Calculated properties

## tetragonal Ag₇MgBa₂ (space group P-4m2, no. 115), Ca-on-Mg substitution, 1-in-4 replacement
r²SCAN results
substitution energy: -0.25 eV

## hexagonal Cu₂NiCo (space group P-6m2, no. 187), Zn-on-Cu substitution (next to 6 Cu and 6 Ni), 6.25% Zn substitution
r²SCAN results
lattice constant a: 2.479 Å
lattice constant c: 16.72 Å
mean distance from the doped site to its 12 nearest neighbours: 2.496 Å
change in volume per atom: 0.390 %

## rhombohedral InSc₂Se (11-20) (space group R-3m, no. 166), 3.6-Å-thick slab
GGA-PBEsol results
surface energy: 1.12 J/m2

## tetragonal InAu₃Zr₄ (space group P4/mmm, no. 123), neutral Au self-interstitial, 32 atoms per supercell, pure elements as reference
HSE results
remark: doubtful: it includes the strain energy of another functional's geometry
formation energy: 1.51 eV

## 2H-gallium phosphide, Ca-on-Ga substitution, 1-in-18 replacement
HSE results
largest spin moment on one atom: 0.058 μB

## alpha-zinc orthovanadate, Nb-on-vanadium substitution, 1-in-4 replacement
r²SCAN results
lattice constant a: 6.082 Å
lattice constant b: 11.67 Å
lattice constant c: 8.307 Å
mean distance from the doped site to its 4 nearest neighbours: 1.859 Å
change in volume per atom: 2.391 %

## tetragonal Ni₁₄CrNb (space group P4/mmm, no. 123), neutral Nb antisite on the Ni site (site 5 of 5), 32-atom supercell
GGA-PBEsol results
density of states within about 0.4 eV of the Fermi level: 1.324 states/eV per atom
spin polarisation near the Fermi level: 8.27 %
largest spin moment on one atom: 1.486 μB

## Ir4Ni (space group I4/m), (100) surface, 14.9 Å film
r²SCAN results
work function: 5.03 eV

## trigonal Al₂Pt₂LaMg (space group P-3m1, no. 164)
MACE-MPA-0 (machine-learned potential) results
lowest optical phonon at the zone centre (negative if imaginary): 58.80 cm⁻¹

## cubic ReRb₂I₆ (1 1 1) (space group Fm-3m, no. 225), 13.0-Å-thick slab
HSE results
remark: not the ground state
largest spin moment on one atom: 2.416 μB

## orthorhombic HgBeS₂ (1 0 0) (space group Pmn2₁, no. 31), 3.7-Å-thick slab
HSE results
electron affinity: 3.45 eV

## monoclinic Ti₂ZrHf₂S₁₀ (space group C2/m, no. 12), two-dimensional crystal, thickness 1 layer
LDA results
ionization potential: 6.32 eV

## clinopyroxene FeNaGe₂O₆
HSE results
remark: not the ground state
formation energy: -1.79 eV/atom

## rhombohedral Al₂CuAg₂ (11-20) (space group R3m, no. 160), 5.7-Å-thick slab
r²SCAN+rVV10 results
remark: doubtful: it includes the strain energy of another functional's geometry
surface energy: 1.28 J/m2

## InGaAs2 (space group Pmc21), (010) surface, 7.2 Å film
MGGAC results
electron affinity: 3.78 eV

## trigonal Y₂Ge (space group P31m, no. 157), neutral Y-site vacancy (12-fold site), Y-rich limit, 27-atom supercell
r²SCAN results
formation energy: 1.48 eV

## monoclinic MoHf₂SnS₈ (space group C2/m, no. 12), neutral Li at an interstitial site, 24 atoms per supercell, pure elements as reference
GGA-PBEsol results
formation energy: -2.40 eV

## monoclinic La₆GeTe₃S₂ (space group C2/m, no. 12)
GGA-PBEsol results
elastic Debye temperature: 252.5 K

## TiWO5 (space group Cm), (010) surface, 7.6 Å film
HSE results
electron affinity: 4.24 eV

## Ti2Se (space group C2/m), (100) surface, 6.9 Å film
r²SCAN results
surface energy: 1.03 J/m2

## trigonal ordered In₀.₃₇₅Ga₀.₆₂₅Sb (space group P3m1, no. 156), Pb-on-Ga substitution (site 1 of 5), 1-in-15 replacement
r²SCAN results
calculated gap between filled and empty levels: 0.000 eV

## cubic uranium trialuminide (space group Pm-3m, no. 221), Sn-on-Al substitution, 1-in-24 replacement
mBEEF results
remark: not the ground state; doubtful
net spin moment of the cell: 19.75 μB

## orthorhombic BiLa₂SbO₄Te₂ (space group Amm2, no. 38)
MACE-MPA-0 (machine-learned potential) results
volume: 21.0 Å³/atom

## silver nickelate, (001) surface slab, thickness: approx. 7 Å, indexing: ordered cell, substitution: Au for outermost Ag
HSEsol results
calculated band gap: 0.00 eV